{"formula": "La-substituted polar orthorhombic Hf0.25Zr0.75O2 with La on 12.5% of cation sites and 3.12% of the O sites vacant to compensate it", "case": "cell and ions relaxed to zero stress, single Zr21Hf7La4O62 SQS cell", "xc": "r2SCAN+rVV10", "remark": "not checked against measurements; the polar phase is strongly distorted", "Hill-averaged bulk modulus [GPa]": 195, "G_H [GPa]": 83}
{"formula": "polar orthorhombic (Pca21) Hf0.5Zr0.5O2 with Gd on 6.25% of the cation sites, Si on 3.12% of the cation sites and compensating vacancies on 1.56% of the O sites", "case": "stress-free, one quasi-random Zr15Hf14Gd2SiO63 cell", "xc": "LDA", "remark": "not checked against measurements", "Hill-averaged bulk modulus [GPa]": 216, "G_H [GPa]": 94}
{"formula": "monoclinic (P21/c) ZrO2 with N on 1.56% of the anion sites and Cl on 1.56% of the anion sites", "case": "stress-free, Zr32O62NCl cell", "xc": "r2SCAN+rVV10", "remark": "not checked against measurements", "Hill-averaged bulk modulus [GPa]": 170, "G_H [GPa]": 95}
{"formula": "polar orthorhombic (Pca21) ZrO2 with Y on 6.25% of the cation sites and V on 6.25% of the cation sites", "case": "stress-free, one quasi-random Zr28Y2V2O64 cell", "xc": "r2SCAN+rVV10", "remark": "not checked against measurements; uncertain, as one strain is very soft", "Hill-averaged bulk modulus [GPa]": 176, "G_H [GPa]": 78}
{"formula": "polar orthorhombic (Pca21) Hf0.5Zr0.5O2 with La on 6.25% of the cation sites and H on 3.12% of the anion sites", "case": "stress-free, one quasi-random Hf15Zr15La2O62H2 cell", "xc": "r2SCAN+rVV10", "remark": "not checked against measurements", "Hill-averaged bulk modulus [GPa]": 206, "G_H [GPa]": 106}
{"formula": "polar Pca2₁ phase of Hf0.5Zr0.5O2 with 6.25 cat.% Y and 3.12 cat.% W", "case": "cell and ions relaxed to zero stress, single Zr15Hf14Y2WO64 SQS cell", "xc": "LDA", "remark": "not checked against measurements", "Hill-averaged bulk modulus [GPa]": 223, "G_H [GPa]": 110}
{"formula": "polar orthorhombic (Pca21) Hf0.5Zr0.5O2 with Ho on 12.5% of the cation sites and compensating vacancies on 3.12% of the O sites", "case": "stress-free, one quasi-random Hf14Zr14Ho4O62 cell", "xc": "GGA-PBEsol", "remark": "not checked against measurements", "Hill-averaged bulk modulus [GPa]": 202, "G_H [GPa]": 85}
{"formula": "t-phase Hf0.5Zr0.5O2 (P42/nmc) with 12.5% Pr (cation-site basis) and 3.12% compensating O vacancies (O-site basis)", "case": "cell and ions relaxed to zero stress, single Hf14Zr14Pr4O62 SQS cell", "xc": "r2SCAN+rVV10", "remark": "not checked against measurements; the tetragonal cell is distorted, and is tetragonal only on average", "Hill-averaged bulk modulus [GPa]": 203, "G_H [GPa]": 56}